Computed values

[PBE] monoclinic AsBiSe4 in Cm: DOS near EF (about ±0.2 eV) = 0.547 states/eV per atom
[PBEsol] ZrTiO4 in C2, on the lattice of ZrSnO4: hole effective mass (harmonic mean over directions) = 1.502 m₀